{"compound": "Pb2SnTiO6", "space_group": "P4mm", "method": "PBEsol+U", "conduction-band effective mass [m0]": 0.41}
{"compound": "HfTiN2O", "space_group": "Cm", "system": "+1.12% shear strain between [100] and [010]", "method": "DFT (PBE)", "remark": "doubtful", "conduction-band effective mass [m0]": 1.42}
{"compound": "GeSi15", "space_group": "Amm2", "system": "+1.5% biaxial strain in the (010) plane", "method": "DFT (r2SCAN)", "remark": "doubtful", "conduction-band effective mass [m0]": 0.50}
{"compound": "WMo3S8", "space_group": "Imm2", "system": "+3% biaxial strain in the (010) plane, other dimensions held", "method": "PBE+D3(BJ)", "conduction-band effective mass [m0]": 0.60}
{"compound": "Pb3BrI5", "space_group": "P3m1", "method": "r2SCAN+rVV10", "conduction-band effective mass [m0]": 0.48}
{"compound": "Sr2HfSnO6", "space_group": "Fm-3m", "system": "at 4 GPa", "method": "DFT (r2SCAN)", "conduction-band effective mass [m0]": 0.37}
{"compound": "Mg3CdZn2Se6", "space_group": "P3m1", "system": "+1.12% shear strain between [1-100] and [0001]", "method": "DFT (PBE)", "conduction-band effective mass [m0]": 0.13}
{"compound": "Ag4Br3Cl", "space_group": "Pm-3m", "method": "GFN1-xTB (tight binding)", "conduction-band effective mass [m0]": 0.65}
{"compound": "MgZnSi2As4", "space_group": "I-4", "system": "-3.6% uniaxial strain along [110]", "method": "DFT-LDA", "remark": "doubtful", "conduction-band effective mass [m0]": 0.18}
{"compound": "TiSi4C5", "space_group": "R3m", "system": "+1% biaxial strain in the (0001) plane", "method": "DFT (PBEsol)", "conduction-band effective mass [m0]": 0.91}
{"compound": "Bi2CoAlO6", "space_group": "R3", "method": "DFT (r2SCAN)", "conduction-band effective mass [m0]": 0.92}
{"compound": "ScAlO3", "space_group": "R32", "system": "-2.4% uniaxial strain along [0001]", "method": "optB88-vdW", "remark": "doubtful", "conduction-band effective mass [m0]": 1.30}
{"compound": "Al3PAs2", "space_group": "P3m1", "method": "DFT (PBE)", "conduction-band effective mass [m0]": 0.33}
{"compound": "GeSc2SeTe3", "space_group": "Imm2", "method": "DFT (PBEsol)", "remark": "doubtful: the gap is so narrow that the bands may be inverted", "conduction-band effective mass [m0]": 0.45}
{"compound": "Mg5ZnSe6", "space_group": "Cmmm", "method": "DFT (PBEsol)", "remark": "doubtful", "conduction-band effective mass [m0]": 0.18}
{"compound": "Cs4BiTaCl12", "space_group": "R-3m", "system": "-0.5% biaxial strain in the (0001) plane", "method": "DFT (PBE)", "remark": "doubtful: the result may have an error that comes from the set-up or the analysis", "conduction-band effective mass [m0]": 4.89}